First-principles data

Formula & Case & Functional & Remark & Absolute IR intensity A per cell (E-field perpendicular to the surface) [km/mol] \\
\hline
adsorbate-free β-Si$_3$N$_4$(0001) surface & band of the C-C stretch of CH3 bonded to C (mixed with the N-C stretch of CH3 bonded to N; the 2nd highest in wavenumber of 3 such; 2 modes per cell) at the reacting site after the step Hf(NEtMe)4 → Hf(NEtMe)3* + NEtMe*, cell covering 1.5 square nanometres & r2SCAN+rVV10 & not checked against measurements; the product may have lower forms & 15 \\